DFT results

crystal & case & method & remark & activation energy for permeation per atom relative to triplet O$_2$ gas [eV] & energy barrier to diffusion E$_{diff}$ [eV] \\
\hline
added oxygen atom in amorphous W$_{36}$Si$_{14}$N$_{50}$ & mean over cells, without zero-point energy & PBEsol on rescaled r²SCAN geometries & not checked against measurements; for H in metallic glasses such barriers are mostly above the measured ones; a learned potential made the glass & -0.67 & 3.21 \\